silver niobium sulfide (Ag3NbS4) in P-43m by DFT (r2SCAN) → shear modulus 11 GPa, Young's modulus 30 GPa
YCdAsSe in P-3, (0001)-oriented surface by r2SCAN+rVV10 → ionization energy 6.14 eV
intermetallic YHf2Ir2 in I4/mmm, (101)-oriented surface by DFT (r2SCAN) → work function 3.08 eV
intermetallic MgCoGa in P4/nmm by DFT (r2SCAN) → net magnetic moment 0.00 μB/atom
lithium praseodymium aluminum oxide (Li2PrAlO4) in I-42m by DFT-LDA → density 4.85 g/cm³
ScZrRh2SbTe in P-4m2, (112) surface by r2SCAN+rVV10 → ionization energy 3.96 eV
lithium mercury tin fluoride (Li4HgSn3F18) in R-3 by r2SCAN+rVV10 → density 5.08 g/cm³, energy above competing phases 2 meV/atom, cohesive energy 4.11 eV/atom
Na8Sn4O11 in P1 by hybrid DFT (HSE06) → theoretical band gap with spin-orbit coupling 2.18 eV
sodium zinc nitride (NaZnN) in I4/mmm by r2SCAN+rVV10 → bulk modulus 47 GPa
CaBe2N2 in I4/mcm by DFT (r2SCAN) → bulk modulus 120 GPa
intermetallic Fe6Ga2Al in C2/m by DFT (r2SCAN) → theoretical band gap 0.00 eV
Ru3SeS5 in P2_1 by hybrid DFT (HSE06) → theoretical least direct gap 1.65 eV, theoretical band gap with spin-orbit coupling 1.54 eV
GeV16S24 in P-1 by hybrid DFT (HSE06) → theoretical band gap 0.56 eV
AlV(P2O7)2 in P21 by r2SCAN+rVV10 → density 3.06 g/cm³, energy above competing phases 22 meV/atom, cohesive energy 5.65 eV/atom
gallium arsenate (GaAsO4) in I-4 by hybrid DFT (HSE06) → theoretical least direct gap 6.00 eV, theoretical band gap with spin-orbit coupling 5.66 eV
Ho2MgGeO6 in Pca2_1 by HSE06, of the electrons alone, at long wavelengths → birefringence 0.040, refractive index 1.868